First-principles data

compound & symmetry & system & theory & result \\
\hline
Nb$_{5}$As$_{2}$P$_{3}$ & P$\bar{6}$m2 & - & DFT-LDA & DOS near E$_{F}$ (about ±0.2 eV) 0.254 states/eV per atom \\
Nb$_{4}$Ta$_{3}$ & I4/mmm & -1.5% biaxial strain in the (110) plane & optB86b-vdW & DOS near E$_{F}$ (about ±0.2 eV) 1.494 states/eV per atom \\
Ca2AgAl7 & P4mm & - & LDA (VWN) & DOS near E$_{F}$ (about ±0.2 eV) 0.230 states/eV per atom \\
CeC$_{2}$ & I4/mmm & - & DFT (PBEsol) & DOS near E$_{F}$ (about ±0.2 eV) 1.353 states/eV per atom; Fermi velocity averaged over the Fermi surface 1.934 10⁵ m/s \\